Task: estimate the LC-ωPBE-D3(BJ)/SMD//B3LYP-D4 result for the aqueous scission of the silicon–oxygen bond in Si(OSiH3)F2-OSiH3 (a molecular model for SiO2) by H3PO4 in the presence of H3O⁺ (associative route in 1 M pre-associated etchant with 3 extra explicit solvent waters) (remark: this method missed its lab check; the change with temperature is unreliable).
Answer: log10 of the pseudo-first-order Eyring rate constant per bond in s⁻¹ at 80 °C and 1 mol/L preassociated etchant 0.6 and log10 of the pseudo-first-order Eyring rate constant per bond in s⁻¹ at 160 °C and 1 mol/L preassociated etchant 0.9

Task: estimate the ωB97M-V/C-PCM//B3LYP-D4 result for the aqueous cleavage of the Si-O bond of SiH(CH3)2-OSiH3 (a cluster model of a silylated oxide or low-k film) by HF (3 further explicit waters, etchant at 1 mol/L, associative path) (remark: this method missed its lab check; the change with temperature is unreliable).
Answer: log10 of the Eyring rate constant per bond (s⁻¹) at 80 °C and 1 M etchant -3.1

Q: What does LC-ωPBE-D3(BJ)/SMD//B3LYP-D4 give for Si-N bond breaking by H2F3⁻(aq) in SiCN modeled as a Si(CH3)3-NHSiH3 cluster (3 extra explicit H2O, [etchant] = 1 M, direct route, no adduct) (remark: this method missed its lab check; the change with temperature is unreliable; ωB97M-V's Si-N barriers are far below those from measured etch rates)?
A: The log10 of the Eyring rate constant per bond (s⁻¹) at 80 °C and 1 M etchant is 3.3.

Q: What does r²SCAN-D4/SMD//B3LYP-D4 give for F⁻-mediated splitting of Zr(OH)3-OZr(OH)3 (ZrO2 model cluster) at its Zr–O bond under aqueous conditions (microsolvated by 4 extra waters, 1 mol/L etchant, metal binds the entering ligand first) (remark: this method missed its lab check; the change with temperature is unreliable; the metal has fewer neighbors than in many solids, so may react far more easily than its film; the metal may hold too few waters; ωB97M-V's barriers on metals are below measured ones; forms with a further bridge, which can be much lower, were left out)?
A: The log10 of the Eyring rate constant per bond (s⁻¹) at 80 °C and 1 M etchant is 6.1.

Q: What does r²SCAN-D4/SMD//B3LYP-D4 give for the SiH(GeH3)2-H cluster modelling SiGe, with its Si-H bond oxidized by H2O2 + HCl in aqueous solution (extra explicit H2O: 3, etchant: 1 M and preassociated, oxidation: single-step) (remark: this method missed its lab check; the change with temperature is unreliable)?
A: The log10 of the pseudo-first-order Eyring rate constant per bond in s⁻¹ at 80 °C and 1 mol/L preassociated etchant is -1.3.

Q: What does PBE0-D3(BJ)/SMD//B3LYP-D4 give for the cleavage of the Ge–Ge bond in Ge(GeH3)(OH)2-GeH3 (Ge cluster model) by HF in aqueous solution (1 M etchant, 4 more waters treated explicitly, associative channel) (remark: this method missed its lab check; the change with temperature is unreliable; ωB97M-V's barriers for Ge and SiGe are far above those from measured etch rates)?
A: The log10 of the Eyring rate constant per bond (s⁻¹) at 80 °C and 1 M etchant is -8.1.

Task: estimate the LC-ωPBE-D3(BJ)/SMD//B3LYP-D4 result for the aqueous cleavage of the Sn-O bond of Sn(OH)3-OZn(OH)(H2O)2 (a cluster model of an oxide of In, Ga, Zn or Sn, such as IGZO or ITO) by H3PO4 (3 further explicit waters, etchant at 1 mol/L, a path on which the metal first binds the new group) (remark: this method missed its lab check; the change with temperature is unreliable; the metal has fewer neighbors than in many solids, so may react far more easily than its film; the metal may hold too few waters; ωB97M-V's barriers on metals are below measured ones; forms with a further bridge, which can be much lower, were left out).
Answer: log10 of the Eyring rate constant per bond (s⁻¹) at 80 °C and 1 M etchant 6.0 and log10 of the Eyring rate constant per bond (s⁻¹) at 160 °C and 1 M etchant 7.4

Task: estimate the ωB97M-V/C-PCM//B3LYP-D4 result for the breaking of the Ti-O bond in a cluster model of TiO2, Ti(OH)F2-OTi(OH)3, on reaction with HCl in the aqueous phase (reactants plus 3 explicit H2O, preformed etchant complex conc. 1 M, incoming group attaches to the metal first) (remark: this method missed its lab check; the change with temperature is unreliable; the vibrations don't confirm a saddle; the metal has fewer neighbors than in many solids, so may react far more easily than its film; the metal may hold too few waters; ωB97M-V's barriers on metals are below measured ones; forms with a further bridge, which can be much lower, were left out).
Answer: log10 of the pseudo-first-order Eyring rate constant per bond in s⁻¹ at 80 °C and 1 mol/L preassociated etchant 4.5